First-principles data

- bulk ScF3 crystal in Pm-3m, etch reaction ScF3(s) + 2 CF3COOH(g) → ScF(CF3COO)2(g) + 2 HF(g): RPBE//r²SCAN+rVV10 (remark: only r2SCAN+rVV10 has a lab check's verdict) overall reaction energy per removed atom 2.38 eV
- fluorinated monoclinic HfO2(-111), with 18.3 F per nm², reaction Hf* + 4 F* + 3 CF3COOH(g) → Hf vacancy + HfF(CF3COO)3(g) + 3 HF(g) at a top Hf atom (originally bonded to 6 F; already out on the surface, 6.3 Å from its lattice site), in a rebuilt form of the surface, 1.31 nm² cell: HSE06-D3(BJ)//r²SCAN+rVV10 (remark: r2SCAN+rVV10 missed its lab check on which materials etch; the surface has many rebuilt forms, and lower ones may exist; the surface is metastable, as it has a lower form) overall reaction energy per removed atom 3.00 eV